Calculated properties

RPBE//rev-vdW-DF2 predicts that the elementary step cyclo[C(C)CHCHCHCH]* + O* -> cyclo[C(C)CCHCHCH]* + OH* on the Ir(211) surface (remark: not checked against measurements) has a reaction energy at infinite separation of the adsorbed species of 0.25 eV. r2SCAN ΔSCF gives an Au substitutional on Si in low quartz (silica) (charge -3, atom: O with 1 Si at 1.54 Å, 2.6 Å from the defect) (remark: such values missed their lab check) an O 1s core-level shift relative to the perfect crystal of -6.36 eV, an initial-state term of ΔE_B(O 1s) (defective minus perfect crystal) of -5.64 eV and a screening contribution to the O 1s binding-energy shift with respect to the pristine crystal of -0.72 eV. RPBE//rev-vdW-DF2 predicts that the reaction Al(N(CH3)2)Cl* → Al(N(CH3)2)* + Cl* on Al/Co-terminated CoAl(110) (remark: this method puts whole depositions too far uphill) has a reaction energy at infinite separation of the adsorbed species of -0.07 eV. LC-ωPBE-D3(BJ)/SMD//B3LYP-D4 predicts that the aqueous cleavage of the Si-O bond of Si(OH)2-O in the ring Si(OH)2O(Si(OH)2O)2 (a cluster model of strained SiO2) by OH⁻ (3 further explicit waters, etchant at 1 mol/L, associative path) (remark: this method missed its lab check) has a free energy of activation ΔG_act (25 °C, max. rise from reactants or any prior minimum) of 53.8 kJ/mol and a log₁₀(k_TST/s⁻¹) per bond (25 °C, [etchant] = 1 M) of 3.4. r2SCAN+rVV10 gives the reaction [C2H3O2]* + WF6 → F* + [C2H3O2]WF5* at a full inhibitor layer of acetic acid (bound by AcOH → C2H3O2* + ½ H2; 5.6 per nm²) on bare TiN(100) surface (in-plane cell area 1.78 nm²) (remark: an unconfirmed saddle) an atoms-in-molecules (AIM) charge of the reacting Ti atom at the transition state of 2.06 e, an atoms-in-molecules (AIM) charge of the reacting O atom at the transition state of -1.23 e, an atoms-in-molecules (AIM) charge of the reacting W atom at the transition state of 3.18 e and an atoms-in-molecules (AIM) charge of the reacting F atom at the transition state of -0.70 e. RPBE + a wind-force scattering model gives the impurity-diffusion jump of one iron atom into a neighboring silver vacancy in cubic silver in Fm3̄m (hop length 2.9 Å, hop vector (0, 0.5, 0.5) in units of the lattice vectors a, b, c) (remark: the same calculation in r2SCAN missed its lab check; rough, as its electronic state may switch along the path; the functionals differ widely) a wind effective charge–resistivity product K for current along the hop direction (negative if the atom is pushed with the electrons) of -233 μΩ-cm. transition-state theory on HSE06-D3(BJ)//r2SCAN+rVV10 predicts that RuO4 adsorbed on a full inhibitor layer of acetylacetone (enol) (bound by Hacac + NH2* → C5H7O2* + NH3; 3.4 per nm²), less one molecule per cell, on a-Si₃N₄ surface bearing 4.3 NH₂ groups and 4.3 NH groups per nm² (in-plane cell area 1.16 nm²) (remark: not checked against measurements; one patch of a glass that a learned potential made; the slab has a lower form; with estimated vibrations) has an activation energy for molecular desorption from the Arrhenius equation at 250 °C of 0.38 eV, a 150 °C rate constant for desorption as the intact molecule, as log10(k/s⁻¹) of 10.9, a 250 °C rate constant for desorption as the intact molecule, as log10(k/s⁻¹) of 11.8 and a 350 °C rate constant for desorption as the intact molecule, as log10(k/s⁻¹) of 12.3. HSE06 (relaxed in HSE06) predicts that one F atom replacing one O atom in amorphous In-Ga-Zn oxide (In:Ga:Zn atomic ratio 1:2:1) (at the oxygen site bound to gallium at 1.85 and 1.86 Å and to indium at 2.22 Å before defect formation) (remark: a learned potential made the glass; not checked against measurements; one site in one model) has an energy of reaction of ½F₂ with the oxygen vacancy of charge 0 to give a filled site of charge +1 (Fermi level at the bottom of the conduction band, negative if energetically favourable) of -4.74 eV and an energy of reaction of ½F₂ with the oxygen vacancy of charge +2 to give a filled site of charge +1 (Fermi level at the bottom of the conduction band, negative if energetically favourable) of -4.09 eV. DFT-r2SCAN predicts that an In atom (neighbours O at 2.12, 2.17, 2.21, 2.32 and 2.35 Å; H at 1.87 Å; nearest metal Zn at 3.04 Å; 1.87 Å from the defect) at an O vacancy holding one H (charge 0; as H on metal; the missing O was bonded to 1 In, 1 Ga and 1 Zn; nearest metals In at 1.9 Å, Zn at 2.0 Å, Ga at 2.3 Å, In at 2.8 Å and In at 3.5 Å) in InGaZnO₄ in the amorphous state (remark: a learned potential made the glass; it may ionize in a larger cell; this form is never the stable one in HSE06) has a s-orbital spin population in the atom's PAW sphere of 0.021 electrons, an atomic p spin population (PAW sphere) of 0.020 electrons and a d-projected spin population within the atomic PAW sphere of 0.006 electrons. ωB97X-D3(BJ) gives the gas-phase formation of MoO₂(C₂H₅)I and Zn(C₂H₅)I from MoO₂I₂ and Zn(C₂H₅)₂ via ligand exchange an entropy of the singlet transition state relative to the separated reactants at 298 K and 1 bar of -194.2 J/(mol K) and a zero-point energy correction to the activation enthalpy from separated reactants (singlet pathway) of 2.8 kJ/mol. PBE0-D3(BJ)//ωB97X-D3(BJ) gives the dissociative (e,2e) ionization of gas-phase TaCl(NH₂) to NH₂⁺ and neutral TaCl (remark: not checked against measurements; a ground state's spin is unsure) a thermochemical onset at 0 K of 15.75 eV. r2SCAN+rVV10 gives polar orthorhombic (Pca21) Hf₀.₅Zr₀.₅O₂ with Ti on 3.12% of the cation sites (zero stress, one Zr₁₆Hf₁₅TiO₆₄ special quasirandom structure (SQS)) (remark: not checked against measurements) a mean optical dielectric constant of 4.97. DFT-r2SCAN gives Si at the Σ17 (410)[001] symmetric tilt grain boundary in fcc Cu (most stable interstitial site, one solute atom per 0.79 nm²) (remark: this method missed its lab check) an E_seg relative to a substitutional site in bulk Cu (negative if bound) of -0.04 eV. r2SCAN+rVV10 predicts that a C atom (bonded to 3 H and N; one of 2 alike) of intact adsorbed HNMe2 on CoSi₂(111) (bare, Si-Co-Si termination) (surface concentration Γ = 0.91 nm⁻²) has an interatomic distance between bonded C and H atoms of 1.09 Å, an interatomic distance between bonded C and N atoms of 1.48 Å and a height relative to the topmost heavy atom of the surface before adsorption of 2.6 Å. DFT-HSE06 gives C on O's site next to C on O's site in monoclinic HfO2 in P21/c (charge -1, spin 1/2, on the O site with 4 Hf at a mean 2.20 Å and the O site with 3 Hf at a mean 2.08 Å, about C1 symmetry, nucleus: Hf with 5 O at 2.03 to 2.21 Å and 2 C at 2.14 to 2.17 Å, 2.14 Å from the atom with the most spin) (remark: hardly checked against measurements for such a metal; the orbital term is left out, and may be large; the isotropic part lacks core polarization) a principal component of A(¹⁷⁷Hf) with the smallest absolute value of -5.02 MHz, a principal component of A(¹⁷⁷Hf) with the second-largest magnitude of -8.11 MHz and a ¹⁷⁷Hf principal hyperfine coupling constant (largest in magnitude) of -9.46 MHz. HSE06+rVV10 on r2SCAN+rVV10 geometries gives one Cu atom on free-standing pristine monolayer 1H-MoS2 (remark: the same calculation in r2SCAN+rVV10 missed its lab check) a maximum binding energy over all sites, relative to the free atom (positive = bound) of 1.37 eV and a saddle-point energy for permeation relative to the free atom of 2.72 eV. DFT-r2SCAN predicts that an O atom (bonded to 3 In and 1 Zn; 3.47 Å from the defect) at interstitial H (charge -1; as a hydroxyl; nearest metals In at 2.7 Å, In at 2.8 Å, In at 2.9 Å, In at 3.0 Å and Zn at 3.1 Å) in amorphous In-Ga-Zn oxide (In:Ga:Zn = 3:1:1) (remark: not checked against measurements; a learned potential made the glass; metals trap two of the electrons, and in HSE06 such forms are almost never as stable as charge +1; includes a lasting rearrangement of the glass; without the cell's charged background, about 0.2 eV higher per unit of positive charge; with the core hole its sign may differ) has an initial-state O 1s core-level binding energy shift relative to the O average in the defect-free film of -0.01 eV and an O 1s BE shift (initial state only, same atom, defective minus pristine) of -0.38 eV. r2SCAN+rVV10 on r2SCAN geometries predicts that an extra Zn atom in borosilicate glass with four B to 15 Si (charge 0, mean over cells' lowest sites) (remark: not checked against measurements; the glass is a bond-switching model) has a solution energy relative to bulk Zn of 1.32 eV and an E_sol (ref. free Zn atom) of -0.37 eV. PBE0-D3(BJ)/SMD//B3LYP-D4 predicts that the breaking of the silicon-silicon bond in Si(OH)₃-SiH₃ (a molecular model of silicon) by the OH⁻ ion in water (extra explicit waters: 6, etchant: 1 M, mechanism: associative) (remark: this method missed its lab check; the change with temperature is unreliable) has a log₁₀(k_TST/s⁻¹) per bond (80 °C, [etchant] = 1 M) of 3.7. HISS predicts that a Ge vacancy near the interface of pseudomorphic Si₀.₅Ge₀.₅ on Si(001) (at a depth of 7.8 Å in the Si₀.₅Ge₀.₅ from interface 1, with 2 Ge + 2 Si as nearest neighbors) (remark: one site in one model; a nearby site is lower; a lower state of another sort isn't counted; the same calculation in HSE06 missed its lab check) has a disproportionation energy U_eff for 2 D^q → D^(q+1) + D^(q−1), q = -1 of 0.22 eV. DFT-PBEsol predicts that wurtzite GaN alloyed with In at 25% of the cation sites (zero stress, one Ga₃₆In₁₂N₄₈ special quasirandom structure (SQS)) (remark: not checked against measurements) has an ε_11^S (static, ⊥ c) of 11.14 and an ε_zz (static, z ∥ c) at constant strain of 12.38. HISS predicts that a regular Si-Ge bond near the interface of SiO2 on Ge(001) (0.2 Å into the amorphous SiO2 from interface 2, total charge 0, reaction: Si-Ge + H2 → Si-H + H-Ge) (remark: one path at one site in one model; not checked against measurements) has a TS energy referenced to the separated reactants, neutral site and gas-phase H₂ of 2.43 eV and a final-state energy relative to the isolated neutral site and gas-phase H₂ of 0.91 eV. r2SCAN+rVV10 predicts that wurtzite Al0.75Sc0.25N with In on 8.33% of the cation sites (stress-free, one quasi-random Al32Sc12In4N48 cell, single domain) (remark: this method missed its lab check) has a d33 of 13.5 pm/V, a d31 of -5.2 pm/V, a d15 of -3.1 pm/V and a clamped-film piezoelectric coefficient d33,f along c of 8.26 pm/V. r2SCAN+rVV10 gives the band of the Ge-H stretch of GeH bonded to three Si (one mode per cell) at the reacting site after the step AsH3(g) → AsH2* + H* (at neighbouring atoms of two dimers in one row (bare Ge and bare Ge)) on clean Si(001)-2×1 (2.4 nm² cell) (remark: the product may have lower forms) an avg. bond length (stretching bonds) of 1.534 Å and a bond-projected interatomic force constant in Cartesian coordinates of 15.5 eV/Å².